When substitutional F at the O site in amorphous InGaZnO4 (threefold O site in the pristine host, with Ga at 1.86 Å, Zn at 1.97 Å and In at 2.21 Å) is calculated with HISS (remark: a learned potential made the glass; not checked against measurements; one site in one model; includes a lasting rearrangement of the glass), the transition level ε(1-/1+) measured down from the CBM is -0.70 eV.